r2SCAN+rVV10 predicts that CsF6GeLi in P312, no. 149 (under biaxial strain of +1.5% in the (0001) plane) has an energy relative to the unstrained structure of 1.235 meV atom⁻¹ and an average in-plane stress (tensile positive) of 0.788 GPa. r2SCAN-L gives GaAlB2N4 in Pm (-3% biaxial strain in the (010) plane) an energy relative to the unstrained structure of 32.45 meV atom⁻¹ and an average in-plane stress (tensile positive) of -21.27 GPa. PET-OMAD-S (machine-learned potential) gives In4NP3 in R3m, no. 160 (under biaxial strain of +2% in the (0001) plane) an energy relative to the unstrained structure of 7.728 meV atom⁻¹ and an average in-plane stress (tensile positive) of 2.653 GPa. DFT (PBEsol) predicts that wurtzite cadmium telluride in P63mc, no. 186 (+3% shear, axes [11-20] and [1-100]) has an energy relative to the unstrained structure of 1.262 meV atom⁻¹ and a shearing stress of 0.384 GPa. DFT (PBEsol) predicts that cotunnite HfO2 in Pnma (-3% uniaxial strain along [010]) has an energy relative to the unstrained structure of 8.312 meV atom⁻¹ and a σ (uniaxial, tension positive) of -9.219 GPa. DFT (r2SCAN) gives Na2SnTeO6 in R3 (+1% uniaxial strain along [0001]) an energy relative to the unstrained structure of 0.355 meV atom⁻¹ and a σ (uniaxial, tension positive) of 0.861 GPa. rVV10 gives Bi2Se2SnTe2 in R3m, no. 160 (under biaxial strain of +1.6% in the (0001) plane) an energy relative to the unstrained structure of 3.269 meV atom⁻¹ and an average in-plane stress (tensile positive) of 0.995 GPa. r2SCAN+D3(BJ) gives Br6CuHfLi in R3, no. 146 (+0.75% shear, axes [1-100] and [0001]) an energy relative to the unstrained structure of 0.026 meV atom⁻¹ and a shearing stress of 0.041 GPa. GFN1-xTB (tight binding) gives Al4As2NP in P-42m, no. 111 (under biaxial strain of -2% in the (001) plane) an energy relative to the unstrained structure of 4.987 meV atom⁻¹ and an average in-plane stress (tensile positive) of -2.160 GPa. PET-OMat-S (machine-learned potential) predicts that Mn2CoGe in F-43m (-3% biaxial strain in the (001) plane, other dimensions held) has an energy relative to the unstrained structure of 31.71 meV atom⁻¹ and an average in-plane stress (tensile positive) of -15.17 GPa. PET-OMat-S (machine-learned potential) predicts that Bi2MgO6 in P42/mnm, no. 136 (under biaxial strain of +1% in the (001) plane) has an energy relative to the unstrained structure of 1.527 meV atom⁻¹ and an average in-plane stress (tensile positive) of 1.803 GPa. DFT-LDA predicts that BiFTe in P3m1, no. 156 (-0.8% uniaxial deformation along [11-20]) (remark: doubtful: it relaxed to a cell whose proportions differ from the given one's by over 8%) has an energy relative to the unstrained structure of 0.298 meV atom⁻¹ and a σ (uniaxial, tension positive) of -0.517 GPa. PET-MAD-S 1.6 (machine-learned potential) gives ordered MgS0.5Se0.5 in P-4m2, no. 115 (under biaxial strain of +1% in the (100) plane) an energy relative to the unstrained structure of 1.360 meV atom⁻¹ and an average in-plane stress (tensile positive) of 0.896 GPa. PET-MAD-S 1.6 (machine-learned potential) gives indium antimonide (+2.4% uniaxial deformation along [110]) an energy relative to the unstrained structure of 3.322 meV atom⁻¹ and a σ (uniaxial, tension positive) of 1.326 GPa. DFT (r2SCAN) gives CdAl4P4Te in R3m (-2% uniaxial strain along [11-20]) an energy relative to the unstrained structure of 3.278 meV atom⁻¹ and a σ (uniaxial, tension positive) of -2.329 GPa. PET-OMAD-S (machine-learned potential) predicts that ordered Ga0.25Al0.75Sb0.25As0.75 in R3m, no. 160 (-2.4% uniaxial deformation along [1-100]) has an energy relative to the unstrained structure of 3.775 meV atom⁻¹ and a σ (uniaxial, tension positive) of -2.067 GPa. SevenNet-l3i5 (machine-learned potential) predicts that C2GeTi3 MAX phase (under biaxial strain of -0.8% in the (0001) plane) has an energy relative to the unstrained structure of 1.841 meV atom⁻¹ and an average in-plane stress (tensile positive) of -3.028 GPa. EAM (force field) gives AlCu in Pm-3m, no. 221 (under biaxial strain of +1.6% in the (001) plane) an energy relative to the unstrained structure of 9.777 meV atom⁻¹ and an average in-plane stress (tensile positive) of 8.508 GPa. DFT (r2SCAN) predicts that Cd3Hg2S4Te in Imm2 (+1.5% biaxial strain in the (100) plane) has an energy relative to the unstrained structure of 3.084 meV atom⁻¹ and an average in-plane stress (tensile positive) of 1.205 GPa. PET-OMat-S (machine-learned potential) gives AlO3Pb in P-31m, no. 162 (uniaxial strain ∥ [11-20]: +1%, transverse dimensions constant) an energy relative to the unstrained structure of 0.850 meV atom⁻¹ and a σ (uniaxial, tension positive) of 1.751 GPa. r2SCAN+rVV10 predicts that P2PbZn in I-42d, no. 122 ((001) in-plane biaxial strain of +3%, no out-of-plane cell relaxation) has an energy relative to the unstrained structure of 18.30 meV atom⁻¹ and an average in-plane stress (tensile positive) of 3.870 GPa. r2SCAN+D3(BJ) gives Mg2AsP7 in P1 (+2% biaxial strain in the (001) plane) an energy relative to the unstrained structure of 5.835 meV atom⁻¹ and an average in-plane stress (tensile positive) of 2.302 GPa. SevenNet-l3i5+D3(BJ) (machine-learned potential) predicts that rhombohedral bismuth telluride in R-3m, no. 166 (uniaxial strain ∥ [11-20]: +3%, transverse dimensions constant) has an energy relative to the unstrained structure of 5.415 meV atom⁻¹ and a σ (uniaxial, tension positive) of 1.667 GPa. DFT (PBEsol) predicts that B2PSb in R3m, no. 160 (under biaxial strain of +3% in the (0001) plane) has an energy relative to the unstrained structure of 24.49 meV atom⁻¹ and an average in-plane stress (tensile positive) of 8.477 GPa. optB88-vdW predicts that magnesium orthosilicate in Fd-3m, no. 227 ((001) in-plane biaxial strain of -3.6%, no out-of-plane cell relaxation) has an energy relative to the unstrained structure of 36.06 meV atom⁻¹ and an average in-plane stress (tensile positive) of -18.47 GPa. MACE-MPA-0 (machine-learned potential) predicts that AgAlZr in P-6m2, no. 187 (+1.5% uniaxial deformation along [0001]) has an energy relative to the unstrained structure of 1.219 meV atom⁻¹ and a σ (uniaxial, tension positive) of 1.373 GPa. hybrid DFT (HSE06) gives ordered In0.75Ga0.25Sb0.25As0.75 in Amm2, no. 38 (under biaxial strain of +2.4% in the (100) plane) an energy relative to the unstrained structure of 14.27 meV atom⁻¹ and an average in-plane stress (tensile positive) of 2.496 GPa. r2SCAN+D3(BJ) gives ordered MgSe0.125S0.125Te0.75 in Pm, no. 6 (+1% uniaxial deformation along [010]) an energy relative to the unstrained structure of 0.374 meV atom⁻¹ and a σ (uniaxial, tension positive) of 0.389 GPa. MS-PBEl predicts that ordered Mg0.25Cd0.5Hg0.25S in Pm, no. 6 (uniaxial strain ∥ [001]: +2.4%, transverse dimensions constant) has an energy relative to the unstrained structure of 3.108 meV atom⁻¹ and a σ (uniaxial, tension positive) of 1.858 GPa. PET-OMat-S (machine-learned potential) gives discandium carbide in P-3m1, no. 164 ((0001) in-plane biaxial strain of +1%, no out-of-plane cell relaxation) an energy relative to the unstrained structure of 2.523 meV atom⁻¹ and an average in-plane stress (tensile positive) of 2.204 GPa. CHGNet 0.3.0 (machine-learned potential) gives CuMnAs in P4/nmm (-1% biaxial strain in the (001) plane) (remark: not the ground state) an energy relative to the unstrained structure of 0.967 meV atom⁻¹ and an average in-plane stress (tensile positive) of -0.995 GPa. PET-MAD-S 1.6 (machine-learned potential) predicts that GeIn2Ni3 in P6/mmm, no. 191 ((11-20) in-plane biaxial strain of -2.4%, no out-of-plane cell relaxation) has an energy relative to the unstrained structure of 15.93 meV atom⁻¹ and an average in-plane stress (tensile positive) of -7.026 GPa.